Simulation summary

Compound & Space group & System & Theory & Remark & Result \\
\hline
Li1 P1 Pd1 & F-43m & - & DFT (PBEsol) & - & atomic volume 14.5 Å3/atom \\
Al1 Ga2 N1 P2 & I-4m2 & (001) biaxial strain, ε = -3.6% & rSCAN & - & atomic volume 16.5 Å3/atom \\
Ge1 Hf1 O4 & Cmmm & - & CAM-B3LYP & - & calculated band gap 6.53 eV \\
ordered KAl$_{0.5}$In$_{0.5}$Te$_2$ & I-42m & - & HSE06 hybrid DFT & - & calculated band gap 2.12 eV \\
Cu3 Te2 & P4mm & - & r2SCAN meta-GGA & - & electrical resistivity at 300 K 31.4 μΩ·cm \\
C1 Nb2 P2 & C2/m & - & r²SCAN+D3(BJ) & without LO-TO splitting & highest phonon wavenumber at q = 0 (without LO–TO splitting) 631 1/cm \\
α-BeI2 & Ibam & - & rev-vdW-DF2 & without LO-TO splitting & highest phonon wavenumber at q = 0 (without LO–TO splitting) 487 1/cm \\
Ba4In2AlGaO10 & Imm2 & - & r2SCAN meta-GGA & - & polycrystalline shear modulus in the Voigt-Reuss-Hill approximation 56.80 GPa; VRH Young's modulus 145.8 GPa; ω$_{max}$(Γ) of the simulation cell 812.4 1/cm; Poisson's ratio from the Hill-averaged bulk and shear moduli 0.284; longitudinal sound speed in the polycrystalline material 5.528 km s⁻¹; isotropic aggregate V$_S$ 3.037 km s⁻¹ \\
L12 Pt3Sn & Pm-3m & - & HSE06 hybrid DFT & - & DOS near E$_F$ (about ±0.4 eV) 0.240 states/eV per atom; ω$_{max}$(Γ) of the simulation cell 182.2 1/cm \\
ordered NbAs$_{0.125}$P$_{0.875}$ & Cmm2 & (010) biaxial strain, ε = +1.6% & r²SCAN+SOC & - & calculated band gap 0.00 eV \\
Ni1 Si4 Ti1 & R-3m & - & r²SCAN+rVV10 & - & DOS near E$_F$ (about ±0.2 eV) 0.321 states/eV per atom \\
BaRh2In & R-3m & - & PBEsol+DMFT & - & highest long-lived on-site d-electron moment in the paramagnetic (PM) phase 0.112 μB; largest instantaneous d-shell magnetic moment 1.133 μB; mass enhancement m*/m 1.210 \\
Ca1 La2 Zn3 & P4/mmm & - & SevenNet-0 (machine-learned potential) & - & C44 17.62 GPa; Poisson's ratio from the Hill-averaged bulk and shear moduli 0.331; longitudinal sound speed in the polycrystalline material 3.445 km s⁻¹; isotropic aggregate V$_S$ 1.732 km s⁻¹; θ$_D$ from the mean sound velocity 194.8 K \\
F2 S1 Sr2 & P-3m1 & - & vdW-DF-C09 & - & atomic volume 20.3 Å3/atom \\
InSb & P4/nmm & - & HISS & - & DOS near E$_F$ (about ±0.2 eV) 0.167 states/eV per atom \\
B1 Cu2 In1 Se2 Te2 & P1 & - & DFT-LDA & doubtful: it includes the strain energy of another functional's geometry & heat of formation -0.09 eV atom⁻¹ \\
HfMoC & Fmmm & - & r²SCAN-L & - & calculated band gap 0.00 eV \\
C3 Ge2 Si3 Sn4 & Cm & - & r2SCAN meta-GGA & - & theoretical density 5.216 g/cm3; nearest-neighbor distance averaged over all atoms 2.200 Å; length of lattice vector a 6.545 Å; b lattice parameter 11.34 Å; unit-cell edge length c 6.352 Å; angle between the a and c axes of the conventional cell 90.02 deg \\
Cs2PtH4 & I4/mmm & - & DFT (PBEsol) & without LO-TO splitting & highest phonon wavenumber at q = 0 (without LO–TO splitting) 2051 1/cm \\
Br5 Cs2 I1 Ti1 & I4mm & (110) biaxial strain, ε = -0.5% & r2SCAN meta-GGA & - & calculated minimum direct band gap 1.428 eV \\
NaLi2As & Fm-3m & on the lattice of NaLi2Sb & HSE12 & - & calculated minimum direct band gap 1.584 eV \\
As2 B1 In3 P1 Sb1 & Cm & - & DFT (PBEsol) & - & DOS near E$_F$ (about ±0.2 eV) 0.115 states/eV per atom; polycrystalline shear modulus in the Voigt-Reuss-Hill approximation 23.83 GPa; VRH Young's modulus 63.03 GPa; Poisson's ratio from the Hill-averaged bulk and shear moduli 0.323; empirical-model Hv 3.598 GPa; longitudinal sound speed in the polycrystalline material 4.052 km s⁻¹ \\
TaVGa2 & Pm & - & r2SCAN meta-GGA & - & calculated band gap 0.00 eV \\
Ga1 In1 S1 Se2 Te1 Zn1 & P1 & - & PET-OMAD-S+D3(BJ) (machine-learned potential) & - & heat of formation -0.52 eV atom⁻¹ \\
Ir1 Na1 S2 & P-3m1 & - & GAM & - & atomic volume 18.3 Å3/atom \\
Nb2AlSiGe & Imm2 & - & PBEsol+DMFT & - & calculated band gap 0.00 eV \\
Ag1 Cl6 Cs1 Sn1 & P312 & - & DFT-LDA & - & atomic volume 31.6 Å3/atom \\
Ba2CaZn3O3S3 & R3 & -4.5% biaxial strain in the (0001) plane & r2SCAN meta-GGA & - & length of lattice vector a 6.507 Å; unit-cell edge length c 18.52 Å; theoretical density 4.805 g/cm3; nearest-neighbor distance averaged over all atoms 2.132 Å; shortest Ba–neighbor distance in the first coordination shell 2.478 Å; maximum distance from Ba to its first-shell neighbors 2.484 Å \\
La1 Pt2 Ti1 Zn1 & I-4m2 & (100) biaxial strain, ε = +0.75% & DFT (PBEsol) & - & atomic volume 19.3 Å3/atom \\
NaSbTe2 & C2/m & - & r2SCAN meta-GGA & doubtful & ε(0) 72.8 \\
ordered In$_{0.6}$Al$_{0.4}$As & R3m & P = 1 GPa & HSE06 hybrid DFT & - & lowest Γ-point phonon frequency excluding acoustic modes (imaginary reported as negative) 35.86 1/cm \\
LuScO4 & Cm & - & SevenNet-0 (machine-learned potential) & - & atomic volume 11.5 Å3/atom \\